MgCd3Se4 (P-43m) was studied in vdW-DF3-opt1, where its mean electron effective mass equals 0.09 electron masses.

Within HISS, Ba2HgSbBi(100) (Cmc21) (d_slab = 4.9 Å) is found to have an electron affinity of 1.5 eV.